Simulation summary

* Ba1 Cu1 Ga2 (space group Cmcm): HSE density of states within about 0.2 eV of the Fermi level 0.390 states/eV per atom